First-principles data

silver copper tantalum selenide AgCu2TaSe4 [P-42m] | r2SCAN+rVV10 | crystal density 6.28 g/cm³ | E_compound − E_competing phases 0 meV/atom | E_coh 4.35 eV/atom
ilmenite-type ZnTiO3 [R-3] | r2SCAN | crystal density 5.20 g/cm³ | E_compound − E_competing phases 9 meV/atom | E_coh 5.59 eV/atom [observed: density 5.12 g/cm³ (298 K)]
sodium nickel oxide Na2Ni7O14 [P-1] | r2SCAN+U | crystal density 4.23 g/cm³ | E_compound − E_competing phases 47 meV/atom
hafnium titanium carbide Hf2TiC2 [C2/m] | r2SCAN | crystal density 10.16 g/cm³ | E_compound − E_competing phases 50 meV/atom | E_coh 7.40 eV/atom | DOS(E_F) 0.33 per eV per atom
α-NbO(PO4) | r2SCAN | crystal density 4.00 g/cm³ | E_coh 6.12 eV/atom
trigonal PtBi2 [P31m] | rev-vdW-DF2 | crystal density 12.86 g/cm³ | E_compound − E_competing phases 16 meV/atom | DOS(E_F) 0.33 per eV per atom [observed: PtBi2 (pyrite, Pa-3): density 13.526 g/cm³ (298 K)]
Pr3Cu4Si4 [Immm] | r2SCAN | crystal density 6.34 g/cm³ | E_compound − E_competing phases -11 meV/atom | DOS(E_F) 0.38 per eV per atom
yttrium molybdenum oxide Y5Mo2O12 [C2] | r2SCAN+U | crystal density 5.48 g/cm³ | E_compound − E_competing phases -6 meV/atom
GaGeO3 [P-31m] | r2SCAN | crystal density 5.08 g/cm³ | E_compound − E_competing phases 44 meV/atom | E_coh 4.87 eV/atom
Y3Co2B2N3 [I4/mmm] | r2SCAN | crystal density 6.25 g/cm³ | E_compound − E_competing phases -3 meV/atom | E_coh 6.16 eV/atom | DOS(E_F) 0.21 per eV per atom
sodium niobium nitride NaNbN2 [R-3m] | r2SCAN | crystal density 5.02 g/cm³ | E_compound − E_competing phases 12 meV/atom | E_coh 5.26 eV/atom
β-NaAlO2 | r2SCAN+rVV10 | crystal density 2.80 g/cm³ | E_compound − E_competing phases -95 meV/atom | E_coh 5.49 eV/atom [observed: density 2.693 g/cm³ (β)]
SiTe [R3m] | r2SCAN+rVV10 | crystal density 5.20 g/cm³ | E_compound − E_competing phases 317 meV/atom | E_coh 3.41 eV/atom
Sc2GeO5 [C2/c] | r2SCAN | crystal density 3.97 g/cm³ | E_compound − E_competing phases -7 meV/atom | E_coh 6.39 eV/atom
Sr3TiO5 [Pmmn] | r2SCAN | crystal density 4.89 g/cm³ | E_coh 5.89 eV/atom
platinum selenide Pt2Se3 [Pmmn] | optB86b-vdW | crystal density 8.88 g/cm³ | E_compound − E_competing phases 171 meV/atom | DOS(E_F) 0.20 per eV per atom
rock-salt CaO | r2SCAN | crystal density 3.38 g/cm³ | E_compound − E_competing phases -965 meV/atom | E_coh 5.68 eV/atom [observed: density 3.32 g/cm³ (lime, cubic), cohesive energy 5.46 eV per atom (atomization enthalpy at 298 K, from measured heats, thermochemical cycle)]
ZrOTe [P4/nmm] | r2SCAN+rVV10 | crystal density 6.53 g/cm³ | E_compound − E_competing phases 21 meV/atom | E_coh 6.19 eV/atom
magnesium phosphide Mg3P2 [P4_2/nmc] | r2SCAN+rVV10 | crystal density 2.07 g/cm³ | E_compound − E_competing phases 25 meV/atom | E_coh 3.29 eV/atom [observed: Mg3P2 (Ia-3): density 2.055 g/cm³]
Tb [Im-3m] | r2SCAN | crystal density 8.08 g/cm³ | DOS(E_F) 2.21 per eV per atom [observed: density 7.82 g/cm³ (β, body-centered cubic, 1562 K)]
aluminum selenide AlSe [R3m] | r2SCAN+rVV10 | crystal density 3.52 g/cm³ | E_compound − E_competing phases 11 meV/atom | E_coh 4.04 eV/atom
La2TeS2 [P-3m1] | r2SCAN | crystal density 5.11 g/cm³ | E_compound − E_competing phases -40 meV/atom | E_coh 5.55 eV/atom
Li4SrGa [Pmma] | r2SCAN | crystal density 2.13 g/cm³ | E_compound − E_competing phases 42 meV/atom | E_coh 1.97 eV/atom | DOS(E_F) 0.46 per eV per atom
MgB2O4 [C2/c] | LDA | crystal density 3.44 g/cm³ | E_compound − E_competing phases 14 meV/atom
strontium bismuth sulfide SrBi4S7 [Cm] | r2SCAN+rVV10 | crystal density 6.02 g/cm³ | E_compound − E_competing phases 36 meV/atom | E_coh 3.57 eV/atom
Sc3GeS2 [P-3m1] | r2SCAN | crystal density 3.97 g/cm³ | E_compound − E_competing phases 47 meV/atom | DOS(E_F) 0.33 per eV per atom
Sb2TeSe2 [R3m] | r2SCAN+rVV10 | crystal density 6.03 g/cm³ | E_compound − E_competing phases 10 meV/atom | E_coh 2.91 eV/atom
Ti-Ta-Co compound Ti2TaCo [Fm-3m] | r2SCAN+rVV10 | crystal density 9.24 g/cm³ | E_compound − E_competing phases 268 meV/atom | E_coh 5.73 eV/atom | DOS(E_F) 1.09 per eV per atom
Y4BSe3 [Cmmm] | r2SCAN | crystal density 5.42 g/cm³ | E_compound − E_competing phases 12 meV/atom | E_coh 5.49 eV/atom | DOS(E_F) 0.25 per eV per atom
fcc Al | r2SCAN | crystal density 2.82 g/cm³ | E_compound − E_competing phases 1 meV/atom | E_coh 3.59 eV/atom | DOS(E_F) 0.37 per eV per atom [observed: density 2.7 g/cm³ (fcc), cohesive energy 3.39 eV per atom (0 K)]
Mn3Fe2SiC [Cmcm] | r2SCAN | crystal density 6.76 g/cm³ | E_compound − E_competing phases 38 meV/atom | E_coh 4.62 eV/atom | DOS(E_F) 0.37 per eV per atom
silver tin selenide AgSn3Se4 [Cmmm] | r2SCAN+rVV10 | crystal density 6.55 g/cm³ | E_compound − E_competing phases 37 meV/atom | E_coh 3.43 eV/atom | DOS(E_F) 0.41 per eV per atom